* Ti5Ge2Sb (space group I4/mcm), Ti_i^{×}, vs. pure elements, 32 atoms/cell: PBEsol (remark: doubtful: it relaxed to a cell whose proportions differ from the given one's by over 8%) ΔEf 3.07 eV
* YAgS2 (space group P-42_1m), V_S^{×}, vs. pure elements, 32 atoms/cell: vdW-DF3-opt2 (remark: doubtful: it includes the strain energy of another functional's geometry) ΔEf 3.17 eV
* Ba2CdSe2F2 (space group P-4m2), V_Se^{×}, vs. pure elements, 28 atoms/cell: r2SCAN+D3(BJ) ΔEf 3.45 eV
* Ni6AuAg3In2 (space group P3m1), V_Ni^{×} (next to 2 Ag, 1 Au, 3 In and 4 Ni), vs. pure elements, 36 atoms/cell: PET-OMat-S (machine-learned potential) ΔEf 0.61 eV
* ordered Ta0.5Nb0.5Pt7 (space group P4/mmm), Ta_Pt^{×} (site 4 of 5), vs. pure elements, 32 atoms/cell: PBEsol ΔEf -0.39 eV
* ZrNb4CrC6 (space group P2/m), neutral C interstitial, 24-atom cell, from the pure elements: PBEsol (remark: not the ground state) ΔEf 2.02 eV
* PtGaSi (space group P4/nmm), Pt_Si^{×}, vs. pure elements, 24 atoms/cell: AM05 (remark: doubtful: it includes the strain energy of another functional's geometry) ΔEf 1.17 eV
* SnPtSe4 (space group P-3m1), neutral Sn vacancy, 24-atom cell, from the pure elements: r2SCAN+rVV10 (remark: doubtful: it includes the strain energy of another functional's geometry) ΔEf 3.55 eV
* KSrBr3 (space group R-3), V_Sr^{×}, vs. pure elements, 30 atoms/cell: PET-OMat-S (machine-learned potential) ΔEf 7.26 eV
* CaCuSb (space group P6_3/mmc), V_Sb^{×}, vs. pure elements, 24 atoms/cell: r²SCAN ΔEf 3.81 eV
* ordered TiW0.5Mo0.5S4 (space group Pmm2), V_S^{×} (next to 2 Mo and 1 Ti), vs. pure elements, 24 atoms/cell: r2SCAN+D3(BJ) ΔEf 2.45 eV
* AgS2 (space group P2/c), neutral O interstitial, 24-atom cell, S-rich: MACE-MPA-0+D3(BJ) (machine-learned potential) ΔEf -1.05 eV
* Ni6ZnGa8 (space group R-3), Ga_i^{×}, vs. pure elements, 30 atoms/cell: HSE06 (remark: doubtful: it includes the strain energy of another functional's geometry) ΔEf 0.42 eV
* PbBrI (space group R-3m), Pb_i^{×}, vs. pure elements, 24 atoms/cell: vdW-DF-C09 (remark: doubtful: it includes the strain energy of another functional's geometry) ΔEf 1.57 eV
* ordered In0.8Ga0.2As (space group I-4), V_As^{×} (next to 4 In), vs. pure elements, 40 atoms/cell: r2SCAN+D3(BJ) ΔEf 3.02 eV
* Fe5GaP (space group P4/mmm), Fe_P^{×}, vs. pure elements, 28 atoms/cell: r²SCAN ΔEf 2.08 eV